Simulation summary

We ran r2SCAN ΔSCF on an In atom (neighbours O at 2.07, 2.12, 2.16 and 2.28 Å; H at 1.92 Å; nearest metal Ga at 3.11 Å; 1.92 Å from the defect) at an O vacancy holding one H (charge +1; as H on metal; the missing O was bonded to 2 In and 2 Zn; nearest metals In at 1.9 Å, In at 2.4 Å, Zn at 2.8 Å, Zn at 2.8 Å and Zn at 3.0 Å) in amorphous InGaZnO4 generated with a cooling rate of 270 K/ps (remark: not checked against measurements; a learned potential made the glass; without the cell's charged background, about 0.2 eV higher per unit of positive charge) and found that its In 3d core-level binding energy shift relative to the In average in the defect-free film is 0.42 eV.